SevenNet-l3i5 (machine-learned potential) predicts that AlIrNiRu (#160) has a frequency of the lowest Γ-point optical mode (negative values denote imaginary frequencies) of 76.13 cm-1. GFN1-xTB (tight binding) gives HfS4Se4W3 (#187) a frequency of the lowest Γ-point optical mode (negative values denote imaginary frequencies) of 13.41 cm-1. DFT-PBE predicts that AgCrS2 (R3m) has a frequency of the lowest Γ-point optical mode (negative values denote imaginary frequencies) of 30.23 cm-1. DFT (r2SCAN) gives As2GaIn2Sb (#164) ((0001) biaxial strain, ε = -2.4%) a frequency of the lowest Γ-point optical mode (negative values denote imaginary frequencies) of 61.51 cm-1. DFT (LDA) gives Cd2IP (#160) ((0001) biaxial strain, ε = -1.5%) a frequency of the lowest Γ-point optical mode (negative values denote imaginary frequencies) of 30.15 cm-1. PET-MAD-S 1.6 (machine-learned potential) predicts that α-GeTe (R3m) (+1.6% biaxial strain in the (0001) plane) has a frequency of the lowest Γ-point optical mode (negative values denote imaginary frequencies) of 94.86 cm-1. PBE+D3(BJ) gives w-BN (#186) a frequency of the lowest Γ-point optical mode (negative values denote imaginary frequencies) of 473.3 cm-1 and a direction-averaged optical dielectric constant of 4.607. Measurements on BN (zincblende, F-43m) find an electronic permittivity of 4.46 (300 K). CHGNet 0.3.0 (machine-learned potential) predicts that fluorite-type H2Lu (#225) ((111) biaxial strain, ε = -0.5%) has a frequency of the lowest Γ-point optical mode (negative values denote imaginary frequencies) of 448.4 cm-1. DFT-PBEsol predicts that RuIrGeSi (P4mm) (+0.5% biaxial strain in the (001) plane) has a frequency of the lowest Γ-point optical mode (negative values denote imaginary frequencies) of 53.11 cm-1. MACE-MPA-0 (machine-learned potential) predicts that In3Cl2I (P-6m2) has a frequency of the lowest Γ-point optical mode (negative values denote imaginary frequencies) of -43.65 cm-1. DFT-PBE predicts that chalcopyrite AlCuTe2 (uniaxial [110] strain of +1.2%) has a frequency of the lowest Γ-point optical mode (negative values denote imaginary frequencies) of 57.28 cm-1. DFT-PBE gives O3SrTi (#38) ((010) biaxial strain, ε = -2%) a frequency of the lowest Γ-point optical mode (negative values denote imaginary frequencies) of 80.87 cm-1, a direction-averaged optical dielectric constant of 6.021 and a static refractive index n(0) averaged over directions of 2.454. In the lab, unstrained O3SrTi (Pm-3m) shows an electronic permittivity of 6.1 (refractive index squared) and a refractive index of 2.41 (visible light).